Computed values

Compound & Space group & Method & Remark & Result \\
\hline
FeCl3 & P312 & r²SCAN+U+rVV10 and HSE06 & signs depend on the cell's orientation & piezoelectric stress coefficient (e14) 0.00 C/m²; piezoelectric stress coefficient (e22) 0.00 C/m² \\
Ag(AsF6)F & No. 74 & HSE06 hybrid DFT & - & electronic permittivity 2.36; refractive index 1.54; birefringence 0.377; reflectance below the gap 0.045; electronic polarisability 10.3 Å³ per formula unit \\